Simulation summary

With r²SCAN, we obtain for IrHfCaO₆ (space group P3̄1c, no. 163) a mean Ir spin magnetic moment including the spin polarization it induces of 2.86 Bohr magnetons.
Calculations on FeAgLaCaO₆ (space group Pc, no. 7) with r2SCAN+U yield a mean Fe spin magnetic moment including the spin polarization it induces of 4 Bohr magnetons.
Calculations on Al₂CoCl₈ (space group C2/c, no. 15) with r2SCAN+U+rVV10 yield a mean Co spin magnetic moment including the spin polarization it induces of 3 Bohr magnetons.
With r²SCAN, we obtain for Al₃Fe₂Si (space group Fd3̄m, no. 227) (remark: With all its spins parallel, the crystal lies 39 meV per spin above this order in r2SCAN, which is far less than in the model. So its spins don't follow the model, and none of these values can be relied on) a mean Fe spin magnetic moment including the spin polarization it induces of 0.98 Bohr magnetons.
Calculations on MnLiF₅ (space group Pmmn, no. 59) with r2SCAN+U yield a mean Mn spin magnetic moment including the spin polarization it induces of 3 Bohr magnetons.
Calculations on CsGdBeS3 (space group Cmcm) with r2SCAN+rVV10 yield a mean Gd spin magnetic moment including the spin polarization it induces of 7 Bohr magnetons.
Calculations on FeNa₆Br₂Cl₆ (space group Fm3̄m, no. 225) with r2SCAN+U+rVV10 yield a mean Fe spin magnetic moment including the spin polarization it induces of 4 Bohr magnetons.
With r²SCAN, we obtain for AuMgF₆ (space group R3̄, no. 148) a mean Au spin magnetic moment including the spin polarization it induces of 1 Bohr magnetons.
With r²SCAN, we obtain for CrAl₂GaS₆ (space group C2/c, no. 15) a mean Cr spin magnetic moment including the spin polarization it induces of 3 Bohr magnetons.
With r²SCAN, we obtain for Ag6NiCl12 (space group R-3) a mean Ni spin magnetic moment including the spin polarization it induces of 1.52 Bohr magnetons.
Calculations on CrMgK₂F₆ (space group I4/mmm, no. 139) with r2SCAN+U yield a mean Cr spin magnetic moment including the spin polarization it induces of 4 Bohr magnetons.
With r2SCAN+rVV10, we obtain for RhNaKCl₆ (space group P312, no. 149) a mean Rh spin magnetic moment including the spin polarization it induces of 1 Bohr magnetons.
Calculations on EuCaBr₄ (space group P2/m, no. 10) with r2SCAN+U yield a mean Eu spin magnetic moment including the spin polarization it induces of 6.97 Bohr magnetons.
Calculations on CuRb₆Si₂O₈ (space group P1̄, no. 2) with r2SCAN+U yield a mean Cu spin magnetic moment including the spin polarization it induces of 1 Bohr magnetons.
Calculations on Sm3BeCrS7 (space group P63) with r²SCAN yield a mean Cr spin magnetic moment including the spin polarization it induces of 2.87 Bohr magnetons.
With r2SCAN+U, we obtain for Ca2SnVO6 (space group P21/c) a mean V spin magnetic moment including the spin polarization it induces of 1 Bohr magnetons.
With r²SCAN, we obtain for MnNbZr (space group I4mm, no. 107) a mean Mn spin magnetic moment including the spin polarization it induces of 2.44 Bohr magnetons.
Calculations on Pd4PtAu (space group P4/mmm) with r²SCAN yield a mean Pt spin magnetic moment including the spin polarization it induces of 0.62 Bohr magnetons.
With r²SCAN, we obtain for ScYP (space group I4/mmm, no. 139) a mean Sc spin magnetic moment including the spin polarization it induces of 1.17 Bohr magnetons.
Calculations on NiCl₆F₂ (space group C2/m, no. 12) with r²SCAN yield a mean Ni spin magnetic moment including the spin polarization it induces of 1.74 Bohr magnetons.
Calculations on AlVCl6 (space group C2/c) with r2SCAN+U+rVV10 yield a mean V spin magnetic moment including the spin polarization it induces of 2 Bohr magnetons.
With r²SCAN, we obtain for Cr₂HfCP (space group Cmcm, no. 63) a mean Cr spin magnetic moment including the spin polarization it induces of 1.1 Bohr magnetons.
With r²SCAN, we obtain for Ir₂CrV (space group P4/mmm, no. 123) a mean Cr spin magnetic moment including the spin polarization it induces of 2.12 Bohr magnetons.
Calculations on RuFeSr₂O₆ (space group Fm3̄m, no. 225) with r²SCAN yield a mean Fe spin magnetic moment including the spin polarization it induces of 4.65 Bohr magnetons and a mean Ru spin magnetic moment including the spin polarization it induces of 2.82 Bohr magnetons.
With r²SCAN, we obtain for Mn2TaO5 (space group Cmcm) a mean Mn spin magnetic moment including the spin polarization it induces of 4.49 Bohr magnetons.
Calculations on Cr₂Mg₃O₈ (space group C222₁, no. 20) with r2SCAN+U yield a mean Cr spin magnetic moment including the spin polarization it induces of 1 Bohr magnetons.
Calculations on CrMgCaO₄F (space group C2/c, no. 15) with r2SCAN+U yield a mean Cr spin magnetic moment including the spin polarization it induces of 1 Bohr magnetons.
With r²SCAN, we obtain for AlCuAc₂O₆ (space group P4/mmm, no. 123) a mean Cu spin magnetic moment including the spin polarization it induces of 1.19 Bohr magnetons.
With r2SCAN+U, we obtain for MoTaFeO₆ (space group P4₂nm, no. 102) a mean Fe spin magnetic moment including the spin polarization it induces of 4 Bohr magnetons and a mean Mo spin magnetic moment including the spin polarization it induces of 1 Bohr magnetons.
Calculations on TaRuCuO₆ (space group Pc, no. 7) with r²SCAN yield a mean Cu spin magnetic moment including the spin polarization it induces of 1.02 Bohr magnetons and a mean Ru spin magnetic moment including the spin polarization it induces of 2.62 Bohr magnetons.
Calculations on OsFrCl₆ (space group C2/c, no. 15) with r2SCAN+rVV10 yield a mean Os spin magnetic moment including the spin polarization it induces of 3 Bohr magnetons.
Calculations on Nd5V2O12 (space group P-1) with r2SCAN+U yield a mean V spin magnetic moment including the spin polarization it induces of 0.50 Bohr magnetons.